| Compound | Space group | Case | Method | Remark | Result |
|---|---|---|---|---|---|
| hafnia | Pca21, #29 | Ti-on-Hf substitution complexed with an O monovacancy, charge -1, spin 1/2, on the O site with 4 Hf at a mean 2.18 Å, about C1 symmetry, nucleus: Ti with 6 O at 1.99 to 2.56 Å, part of the defect and with the most spin | r²SCAN on HSE06 geometries | not checked against measurements; the electron may be partly the host's own | C_Q(⁴⁷Ti) 32.3 MHz |
| rutile TiO2 | P42/mnm | Ni on Ti's site, charge +2, spin 1, about Cs symmetry, nucleus: Ti with 6 O at 1.81 to 2.20 Å, 2.2 Å from the atom with the most spin | hybrid DFT (HSE06) | not checked against measurements; a lower, rearranged state exists; the ground state is unsure; the sign means little, as η is near 1 | C_Q(⁴⁷Ti) -29.6 MHz; asymmetry parameter of the electric-field-gradient (EFG) tensor 0.95 |
| tetragonal STO | I4/mcm, #140 | Ag-on-Ti substitution, charge -1, spin 1, about C1 symmetry, nucleus: Ti with 6 O at 1.88 to 2.05 Å, 3.93 Å from the atom with the most spin, mean of 2 alike | hybrid DFT (HSE06) | not checked against measurements; some of the distortion may be the host's own | C_Q(⁴⁷Ti) -21.8 MHz; asymmetry parameter of the electric-field-gradient (EFG) tensor 0.21 |
| wurtzite aluminum nitride | P63mc, #186 | Ti-on-Al substitution complexed with a Zr-on-Al substitution, charge +1, spin 1/2, about Cs symmetry, nucleus: Ti with 4 N at 1.94 to 2.07 Å, part of the defect and with the most spin | PBEsol on HSE06 geometries | not checked against measurements | C_Q(⁴⁷Ti) -22.9 MHz |